Simulation summary

monoclinic CrMo$_{2}$N$_{4}$Nb (P2/m, No. 10), (100) in-plane biaxial strain of +1.5% by DFT-PBE -> average DOS within approximately ±0.2 eV of the Fermi level 0.466 states/eV per atom, degree of spin polarisation around E$_{F}$ 0.78 %, max. atomic spin moment m$_{s}$ 1.424 Bohr magnetons, E$_{strained}$ − E$_{unstrained}$ 6.257 meV atom⁻¹, direction-averaged in-plane stress σ$_{ip}$ (positive for tension) 7.846 GPa
TaMoRu2Co2 (Imm2) by WC -> average DOS within approximately ±0.2 eV of the Fermi level 1.494 states/eV per atom, degree of spin polarisation around E$_{F}$ -1.55 %, max. atomic spin moment m$_{s}$ 0.315 Bohr magnetons
orthorhombic GaTa$_{3}$ (Cmmm, No. 65), in the V$_{3}$Ga lattice by DFT-PBE -> average DOS within approximately ±0.2 eV of the Fermi level 0.661 states/eV per atom, Fermi-surface average of v$_{F}$ 5.828 10⁵ m/s
TaC (P63mc), started as P63mc (form 2) by DFT-r2SCAN -> average DOS within approximately ±0.2 eV of the Fermi level 0.332 states/eV per atom
orthorhombic Cu$_{6}$TiW (Pmm2, No. 25) by DFT (LDA) -> average DOS within approximately ±0.2 eV of the Fermi level 0.400 states/eV per atom
LiPd2Sn (Fm-3m) by DFT (LDA) -> average DOS within approximately ±0.2 eV of the Fermi level 0.398 states/eV per atom, Fermi-surface average of v$_{F}$ 8.667 10⁵ m/s
CsCl-type LaHg (Pm-3m) by MS2 -> average DOS within approximately ±0.2 eV of the Fermi level 1.399 states/eV per atom, Fermi-surface average of v$_{F}$ 3.264 10⁵ m/s
2H-TaS2 (P63/mmc) by PBE+D3(BJ) -> average DOS within approximately ±0.2 eV of the Fermi level 0.747 states/eV per atom
hexagonal As$_{2}$Cl$_{2}$NbSc (P$\bar{6}$m2, No. 187) by PBE+D3(BJ) -> average DOS within approximately ±0.2 eV of the Fermi level 0.648 states/eV per atom
orthorhombic Fe$_{3}$Ni$_{3}$Si$_{2}$ (Pmmm, No. 47) by DFT-PBE -> average DOS within approximately ±0.2 eV of the Fermi level 0.645 states/eV per atom, degree of spin polarisation around E$_{F}$ -53.11 %, max. atomic spin moment m$_{s}$ 2.118 Bohr magnetons
orthorhombic Al$_{2}$AsIn$_{2}$Sb$_{3}$ (Imm2, No. 44) by rSCAN -> average DOS within approximately ±0.2 eV of the Fermi level 0.439 states/eV per atom
ZrTiGe2 (R-3m) by revTPSS -> average DOS within approximately ±0.2 eV of the Fermi level 0.262 states/eV per atom